Calculated properties

Ga-Zn-O in the amorphous phase (Ga:Zn at. ratio 5:1), Ga atom (bonded to 4 O; to 5 O without the defect; 2.08 Å from the defect) at an O vacancy (charge +2; the missing O was bonded to 2 Ga and 1 Zn; nearest metals Ga at 2.0 Å, Ga at 2.1 Å, Zn at 2.5 Å, Ga at 3.6 Å and Zn at 3.7 Å); LAK on r2SCAN geometries (remark: such values missed their lab check; a learned potential made the glass; the sign means little, as η is near 1); gallium-71 quadrupolar coupling C_Q -14.3 MHz
Ga-Zn-O in the amorphous phase (Ga:Zn at. ratio 2:1), Ga atom (with a share of the trapped electrons; neighbours O at 1.88, 1.99, 2.09 and 2.12 Å; nearest metal Ga at 2.52 Å; 2.5 Å from the defect) at interstitial H (charge -1; as a hydroxyl; nearest metals Ga at 2.4 Å, Ga at 2.5 Å, Ga at 2.6 Å, Ga at 2.8 Å and Zn at 3.0 Å); LAK on r2SCAN geometries (remark: such values missed their lab check; a learned potential made the glass; metals trap two of the electrons; includes a lasting rearrangement of the glass); gallium-71 quadrupolar coupling C_Q -24.4 MHz; asymmetry η_Q of the quadrupole coupling tensor 0.36
amorphous In-Ga oxide (In:Ga = 1:5), Ga atom (bonded to 4 O; 2.72 Å from the defect) at interstitial H (charge +1; as a hydroxyl; nearest metals Ga at 2.3 Å, In at 2.6 Å, Ga at 2.7 Å, In at 2.9 Å and In at 2.9 Å); HSE06 on r2SCAN geometries (remark: such values missed their lab check; a learned potential made the glass; the sign means little, as η is near 1); gallium-71 quadrupolar coupling C_Q 24.3 MHz
amorphous mixed oxide of indium, gallium and zinc in the atomic proportions 1:4:1, Ga atom (bonded to 5 O; 2.57 Å from the defect) at an O vacancy (charge 0; the missing O was bonded to 1 In, 1 Ga and 1 Zn; nearest metals In at 2.3 Å, Zn at 2.3 Å, Ga at 2.6 Å, Ga at 2.6 Å and Zn at 3.2 Å); HSE06 on r2SCAN geometries (remark: such values missed their lab check; a learned potential made the glass; it may ionize in a larger cell; includes a lasting rearrangement of the glass); gallium-71 quadrupolar coupling C_Q -24.5 MHz
In-Ga-O in the amorphous phase (In:Ga at. ratio 1:2), Ga atom (bonded to 5 O; 3.78 Å from the defect) at interstitial H (charge -1; as H on metal; nearest metals Ga at 1.6 Å, In at 2.5 Å, Ga at 2.7 Å, Ga at 2.8 Å and In at 3.5 Å); LAK on r2SCAN geometries (remark: such values missed their lab check; a learned potential made the glass; usually not the lowest form at this charge; includes a lasting rearrangement of the glass); gallium-71 quadrupolar coupling C_Q 13.2 MHz
amorphous mixed oxide of indium, gallium and zinc in the atomic proportions 2:3:1, Ga atom (bonded to 4 O; 3.59 Å from the defect) at an O vacancy with one H 2.9 Å away (charge -1; as H on metal; the missing O was bonded to 1 In and 2 Ga; the metals nearest to the vacant site are Ga at 1.4 Å, Ga at 1.6 Å, In at 2.2 Å, Ga at 2.8 Å and Ga at 3.5 Å); LAK on r2SCAN geometries (remark: such values missed their lab check; a learned potential made the glass; metals trap two of the electrons, and in HSE06 such forms are almost never as stable as charge +1); gallium-71 quadrupolar coupling C_Q 20.3 MHz
In-Ga-O in the amorphous phase (In:Ga at. ratio 2:1), Ga atom (bonded to 6 O at 1.91 to 2.08 Å), non-defective cell, melt-quench realization 5; r2SCAN with semicore states (remark: such values missed their lab check; a learned potential made the glass); gallium-71 quadrupolar coupling C_Q 12.8 MHz
In-Ga-O in the amorphous phase (In:Ga at. ratio 3:1), Ga atom (bonded to 4 O; 3.68 Å from the defect) at an O vacancy holding two H (charge 0; as two H on metals; the missing O was bonded to 3 In and 1 Ga; nearest metals In at 2.1 Å, Ga at 2.2 Å, In at 2.3 Å, In at 2.4 Å and In at 3.3 Å); r2SCAN (remark: such values missed their lab check; a learned potential made the glass); gallium-71 quadrupolar coupling C_Q -15.3 MHz; asymmetry η_Q of the quadrupole coupling tensor 0.57
Ga-Zn-O in the amorphous phase (Ga:Zn at. ratio 1:5), Ga atom (bonded to 4 O; 3.21 Å from the defect) at an O vacancy holding one H (charge +1; as H on metal; the missing O was bonded to 1 Ga and 3 Zn; nearest metals Ga at 1.8 Å, Zn at 2.1 Å, Zn at 2.6 Å, Zn at 2.8 Å and Ga at 3.2 Å); HSE06 on r2SCAN geometries (remark: such values missed their lab check; a learned potential made the glass); gallium-71 quadrupolar coupling C_Q -11.6 MHz
Ga-Zn-O in the amorphous phase (Ga:Zn at. ratio 1:1), Ga atom (bonded to 5 O; 3.78 Å from the defect) at an O vacancy with one H 2.2 Å away (charge -1; as H on metal; the missing O was bonded to 1 Ga and 3 Zn; the metals nearest to the vacant site are Zn at 1.5 Å, Zn at 1.9 Å, Zn at 2.1 Å, Ga at 2.3 Å and Ga at 3.4 Å); LAK on r2SCAN geometries (remark: such values missed their lab check; a learned potential made the glass; the structure isn't a minimum in HSE06; metals trap two of the electrons); gallium-71 quadrupolar coupling C_Q -20.9 MHz
Ga2O3 in the amorphous state, Ga atom (bonded to 4 O; 3.57 Å from the defect) at interstitial H (charge -1; as a hydroxyl; nearest metals Ga at 2.4 Å, Ga at 2.5 Å, Ga at 2.7 Å, Ga at 3.3 Å and Ga at 3.3 Å); LAK on r2SCAN geometries (remark: such values missed their lab check; a learned potential made the glass; metals trap two of the electrons; includes a lasting rearrangement of the glass); gallium-71 quadrupolar coupling C_Q -13.4 MHz
Ga-Zn-O in the amorphous phase (Ga:Zn at. ratio 1:2), Ga atom (bonded to 4 O; 2.45 Å from the defect) at interstitial H (charge +1; as a hydroxyl; nearest metals Ga at 2.2 Å, Ga at 2.4 Å, Zn at 2.5 Å, Zn at 2.7 Å and Zn at 2.9 Å); r2SCAN (remark: such values missed their lab check; a learned potential made the glass); gallium-71 quadrupolar coupling C_Q 18.3 MHz; asymmetry η_Q of the quadrupole coupling tensor 0.57
amorphous In-Ga-Zn oxide (In:Ga:Zn = 3:2:1), Ga atom (bonded to 5 O; 2.73 Å from the defect) at interstitial H (charge -1; as a hydroxyl; nearest metals Zn at 2.4 Å, Zn at 2.6 Å, Ga at 2.7 Å, In at 2.7 Å and In at 3.0 Å); HSE06 on r2SCAN geometries (remark: such values missed their lab check; a learned potential made the glass; metals trap two of the electrons, and in HSE06 such forms are almost never as stable as charge +1; includes a lasting rearrangement of the glass); gallium-71 quadrupolar coupling C_Q 9.2 MHz
InGaZnO4 in the amorphous state, Ga atom (bonded to 4 O; 3.26 Å from the defect) at an O vacancy holding one H (charge -1; as H on metal; the missing O was bonded to 1 In, 2 Ga and 1 Zn; nearest metals Zn at 1.9 Å, Ga at 1.9 Å, In at 2.5 Å, Ga at 2.9 Å and Ga at 3.1 Å); HSE06 on r2SCAN geometries (remark: such values missed their lab check; a learned potential made the glass; it may ionize in a larger cell; metals trap two of the electrons, and in HSE06 such forms are almost never as stable as charge +1; includes a lasting rearrangement of the glass; the sign means little, as η is near 1); gallium-71 quadrupolar coupling C_Q -8.5 MHz
amorphous mixed oxide of indium, gallium and zinc in the atomic proportions 4:2:3, Ga atom (bonded to 4 O; 3.80 Å from the defect) at an O vacancy holding one H (charge -1; as H on metal; the missing O was bonded to 1 In, 1 Ga and 2 Zn; nearest metals Ga at 1.7 Å, Zn at 1.9 Å, Zn at 1.9 Å, In at 2.6 Å and Ga at 3.2 Å); HSE06 on r2SCAN geometries (remark: such values missed their lab check; a learned potential made the glass; metals trap two of the electrons, and in HSE06 such forms are almost never as stable as charge +1); gallium-71 quadrupolar coupling C_Q 17.9 MHz
amorphous In-Ga-Zn oxide (In:Ga:Zn = 1:2:1), Ga atom (bonded to 3 O; to 4 O without the defect; 2.86 Å from the defect) at interstitial H (charge -1; as a hydroxyl; nearest metals Zn at 2.5 Å, Zn at 2.5 Å, Ga at 2.6 Å, Ga at 2.6 Å and Ga at 2.9 Å); r2SCAN (remark: such values missed their lab check; a learned potential made the glass; metals trap two of the electrons, and in HSE06 such forms are almost never as stable as charge +1; includes a lasting rearrangement of the glass; the sign means little, as η is near 1); gallium-71 quadrupolar coupling C_Q -16.2 MHz; asymmetry η_Q of the quadrupole coupling tensor 0.90